{"compound": "SrPdTe", "space_group": "P-6m2", "system": "neutral Te vacancy (site 2 of 2), 36-atom cell, from the pure elements", "method": "r2SCAN+SOC", "remark": "doubtful: it includes the strain energy of another functional's geometry", "ΔE_f [eV]": 3.34}
{"compound": "K2PbSeTe", "space_group": "#2", "system": "Pb-site Au, 1 in 6", "method": "DD-RSH-CAM", "calculated largest spacing between adjacent energy levels near the Fermi level [eV]": 1.124, "calculated HOMO-LUMO energy gap ΔE_HL [eV]": 0.923, "net magnetic moment of the simulation cell (spin only) [μB]": 1, "largest local spin magnetic moment μ_spin [μB]": 0.177}
{"compound": "Y3MoC3", "space_group": "#63", "system": "neutral Y-on-Mo antisite defect, 28-atom cell, from the pure elements", "method": "LDA", "remark": "doubtful: it includes the strain energy of another functional's geometry", "ΔE_f [eV]": 1.79}
{"compound": "Sc2SiSe(001) surface", "space_group": "#63", "system": "3.7 Å film", "method": "GGA-PBEsol", "surface energy [J/m^2]": 1.33}
{"compound": "SbSe2", "space_group": "#164", "system": "2D form, 5 layers", "method": "vdW-DF2", "cleavage energy [J/m^2]": 0.34}
{"compound": "HfSi2C3", "space_group": "Imm2", "system": "(100) surface, 8.0 Å film", "method": "r2SCAN+D3(BJ)", "surface energy [J/m^2]": 2.33}
{"compound": "Hf10PtSb5", "space_group": "#5", "system": "neutral Sb-on-Hf antisite defect (15-fold site), 32-atom cell, from the pure elements", "method": "r2SCAN+SOC", "remark": "doubtful: it includes the strain energy of another functional's geometry", "ΔE_f [eV]": 1.81}
{"compound": "Pt6Ge3Si(010) surface", "space_group": "#38", "system": "3.5 Å film", "method": "BEEF-vdW", "electron affinity [eV]": 4.98}